| Formula | Space group | Functional | Result |
|---|---|---|---|
| Ru5Ta3 | #55 | r2SCAN meta-GGA | Bader volume averaged over Ta sites 12.6 Å^3; Bader volume averaged over Ru sites 16.8 Å^3 |
| K3NaSe2O8 | #15 | r2SCAN meta-GGA | Bader volume averaged over K sites 19.2 Å^3; Bader volume averaged over Na sites 8.2 Å^3; Bader volume averaged over Se sites 8.2 Å^3; Bader volume averaged over O sites 17.5 Å^3 |
| Mg2NiPdAs2 | Ibam | r2SCAN meta-GGA | Bader volume averaged over Mg sites 6.2 Å^3; Bader volume averaged over Ni sites 13.2 Å^3; Bader volume averaged over Pd sites 19.3 Å^3; Bader volume averaged over As sites 27.4 Å^3 |
| C23H13Cl2NO | #2 | r2SCAN+rVV10 | Bader volume averaged over C sites 10.1 Å^3; Bader volume averaged over H sites 6.1 Å^3; Bader volume averaged over O sites 17.7 Å^3; Bader volume averaged over N sites 13.8 Å^3; Bader volume averaged over Cl sites 29.3 Å^3 |
| Sr2AgN | Cmcm | r2SCAN meta-GGA | Bader volume averaged over Sr sites 20.3 Å^3; Bader volume averaged over Ag sites 34.6 Å^3; Bader volume averaged over N sites 21.6 Å^3 |
| AlPNCl5 | #2 | r2SCAN+rVV10 | Bader volume averaged over Al sites 4.2 Å^3; Bader volume averaged over P sites 5.3 Å^3; Bader volume averaged over N sites 19.6 Å^3; Bader volume averaged over Cl sites 34.2 Å^3 |
| C10H6F4I2N2S | #2 | r2SCAN+rVV10 | Bader volume averaged over C sites 9.2 Å^3; Bader volume averaged over H sites 5.6 Å^3; Bader volume averaged over N sites 12.4 Å^3; Bader volume averaged over S sites 30.6 Å^3; Bader volume averaged over I sites 42.1 Å^3; Bader volume averaged over F sites 15.5 Å^3 |
| AgAu5Zn3 | P63/mcm | r2SCAN meta-GGA | Bader volume averaged over Ag sites 16.1 Å^3; Bader volume averaged over Au sites 19.4 Å^3; Bader volume averaged over Zn sites 11.5 Å^3 |
| Y2LiRbO4 | #63 | r2SCAN meta-GGA | Bader volume averaged over Rb sites 22.9 Å^3; Bader volume averaged over Li sites 2.8 Å^3; Bader volume averaged over Y sites 13.0 Å^3; Bader volume averaged over O sites 16.2 Å^3 |
| NaUO2F2 | P21/c | r2SCAN+U | Bader volume averaged over Na sites 8.5 Å^3; Bader volume averaged over U sites 15.6 Å^3; Bader volume averaged over O sites 16.3 Å^3; Bader volume averaged over F sites 16.9 Å^3 |
| Ag5Sb4 | #139 | r2SCAN meta-GGA | Bader volume averaged over Ag sites 18.8 Å^3; Bader volume averaged over Sb sites 25.9 Å^3 |
| TiCuAgS3 | #11 | r2SCAN meta-GGA | Bader volume averaged over Ag sites 18.0 Å^3; Bader volume averaged over Cu sites 12.5 Å^3; Bader volume averaged over Ti sites 9.0 Å^3; Bader volume averaged over S sites 23.4 Å^3 |
| Sn4Co6La | #187 | r2SCAN meta-GGA | Bader volume averaged over La sites 22.1 Å^3; Bader volume averaged over Co sites 14.5 Å^3; Bader volume averaged over Sn sites 21.3 Å^3 |
| RuNiZr2Sb2 | #122 | r2SCAN meta-GGA | Bader volume averaged over Zr sites 14.9 Å^3; Bader volume averaged over Ni sites 16.4 Å^3; Bader volume averaged over Ru sites 21.4 Å^3; Bader volume averaged over Sb sites 26.1 Å^3 |
| Ag2ZnS4C4N4 | #15 | r2SCAN meta-GGA | Bader volume averaged over Ag sites 23.5 Å^3; Bader volume averaged over Zn sites 11.2 Å^3; Bader volume averaged over C sites 11.0 Å^3; Bader volume averaged over N sites 20.4 Å^3; Bader volume averaged over S sites 26.5 Å^3 |
| IrPtBa2N2 | #47 | r2SCAN meta-GGA | Bader volume averaged over Ba sites 24.1 Å^3; Bader volume averaged over Pt sites 25.9 Å^3; Bader volume averaged over Ir sites 26.2 Å^3; Bader volume averaged over N sites 12.4 Å^3 |